{"compound": "ZrSiO4 (amorphous)", "system": "one Ne atom, at one cell's bottleneck, in a ring of 2 Zr, 4 Si and 6 O atoms, centred 1.61 Å from the nearest atom of the undisturbed glass, closest contact Ne to O 2.32 Å, at the transition state", "method": "r2SCAN+rVV10", "remark": "a learned potential made the glass", "q_Bader(Ne) [e]": -0.04, "max. glass-atom displacement [Å]": 0.72, "E_strain (glass) [eV]": 0.63}